Simulation summary

- CuPtCaSi₂ (space group I4̄m2): r²SCAN λ at the reflectance dip 440 nm, minimum reflectance of the dip 34 %
- CuAsO₃ (space group R3̄): r²SCAN λ at the reflectance dip 450 nm, minimum reflectance of the dip 18 %
- Ca3Ni4Ge2 (space group C2/m): r²SCAN λ at the reflectance dip 520 nm, minimum reflectance of the dip 46 %
- La8P3Se5 (space group R-3m): r2SCAN+rVV10 λ at the reflectance dip 690 nm, minimum reflectance of the dip 5 %